## amorphous Ga-Zn oxide (Ga:Zn = 5:1), Ga atom (bonded to 4 O; 3.33 Å from the defect) at interstitial H (charge -1; as H on metal; nearest metals Ga at 1.6 Å, Ga at 2.1 Å, Ga at 3.0 Å, Ga at 3.1 Å and Zn at 3.3 Å)
HSE06 on r2SCAN geometries results
remark: such values missed their lab check; a learned potential made the glass; usually not the lowest form at this charge; includes a lasting rearrangement of the glass
⁷¹Ga QCC (C_Q): -15.9 MHz

## amorphous InGaO_x (In/Ga = 1/1), Ga atom (bonded to 4 O; to 5 O without the defect; 3.56 Å from the defect) at an O vacancy holding one H (charge +1; as H on metal; the missing O was bonded to 2 In and 1 Ga; nearest metals Ga at 1.7 Å, In at 2.1 Å, In at 2.8 Å, Ga at 3.1 Å and Ga at 3.2 Å)
LAK on r2SCAN geometries results
remark: such values missed their lab check; a learned potential made the glass
⁷¹Ga QCC (C_Q): -17.9 MHz

## amorphous InGaZnO4 (cooled at 3 K/ps), Ga atom (bonded to 4 O at 1.82 to 1.90 Å), defect-free, quenched sample 5
HSE06 on r2SCAN geometries results
remark: such values missed their lab check; a learned potential made the glass
⁷¹Ga QCC (C_Q): 19.4 MHz

## a-InGaZnO (In:Ga:Zn = 2:2:1), Ga atom (neighbours O at 1.86, 1.88, 1.89, 2.02 and 2.08 Å; nearest metal Ga at 3.03 Å; 2.83 Å from the defect) at interstitial H (charge +1; as a hydroxyl; nearest metals Ga at 2.5 Å, In at 2.7 Å, Ga at 2.8 Å, Zn at 2.8 Å and In at 2.9 Å)
LAK on r2SCAN geometries results
remark: such values missed their lab check; a learned potential made the glass
⁷¹Ga QCC (C_Q): -19.8 MHz
asymmetry ηQ of the quadrupole coupling tensor: 0.88